Simulation summary

formula  symmetry  case  method  remark  result
Zn₇MgSe₈  F4̄3m, no. 216  substitutional Re on the Mg site, ordered alloy  HSE06  -  free-to-bound emission linewidth at 300 K (electron capture in charge state +2) 0.27 eV
CdMg₃Te₄  P4̄3m, no. 215  substitutional Er on the Cd site, ordered alloy  DD-RSH-CAM  a charge may not be stable; this method missed its lab check on levels  FWHM at 300 K of the luminescence from hole capture by a centre of charge 0 0.48 eV
AlInP₂  P4̄m2, no. 115  substitutional Mn on the Al site  HSE06  this method missed its lab check on levels  free-to-bound emission linewidth at 300 K (electron capture in charge state 0) 0.26 eV
ZrSiO₄  I4₁/amd, no. 141  substitutional Ce on the Si site  HSE06  a charge may not be stable; not checked against measurements  FWHM at 300 K of the luminescence from hole capture by a centre of charge -1 0.75 eV